DFT results

a 5-layer stack of WSe2 in AbA BaB AbA BaB AbA stacking, sites lettered from the bottom, anions in capitals | rev-vdW-DF2 with spin-orbit coupling (remark: not checked against measurements) | conduction band minimum relative to the vacuum above (at 0.53 of the way from Γ to K) -4.090 eV | share of the conduction band minimum on layer 1 from the bottom 7 % | share of the conduction band minimum on layer 2 from the bottom 31 % | share of the conduction band minimum on layer 3 from the bottom 23 % | share of the conduction band minimum on layer 4 from the bottom 31 % | share of the conduction band minimum on layer 5 from the bottom 7 %
5-layer WS$_2$ slab with the stacking sequence AbA-CaC-AcA-CbC-BcB, sites lettered from the bottom, anions in capitals | rev-vdW-DF2 with spin-orbit coupling (remark: not checked against measurements) | conduction band minimum relative to the vacuum above (at 0.53 of the way from Γ to K) -4.403 eV | share of the conduction band minimum on layer 1 from the bottom 2 % | share of the conduction band minimum on layer 2 from the bottom 14 % | share of the conduction band minimum on layer 3 from the bottom 51 % | share of the conduction band minimum on layer 4 from the bottom 28 % | share of the conduction band minimum on layer 5 from the bottom 5 %
stack of 5 MoSe$_2$ monolayers arranged AbA, BcB, CaC, AbA, BcB from bottom to top, sites lettered from the bottom, anions in capitals | rev-vdW-DF2 with spin-orbit coupling (remark: not checked against measurements) | conduction band minimum relative to the vacuum above (at 0.56 of the way from Γ to K) -4.446 eV | share of the conduction band minimum on layer 1 from the bottom 27 % | share of the conduction band minimum on layer 2 from the bottom 40 % | share of the conduction band minimum on layer 3 from the bottom 24 % | share of the conduction band minimum on layer 4 from the bottom 8 % | share of the conduction band minimum on layer 5 from the bottom 2 %
0°-aligned BN/BN bilayer (bottom layer Ab, top layer Bc), at -1% biaxial strain, sites lettered from the bottom, anions in capitals | HSE06 on r2SCAN+rVV10 geometries (remark: not checked against measurements; the conduction edge is a shallow state that may depend on the vacuum's width) | conduction band minimum relative to the vacuum above (at Γ) -0.751 eV | share of the conduction band minimum on layer 1 from the bottom 43 % | share of the conduction band minimum on layer 2 from the bottom 57 %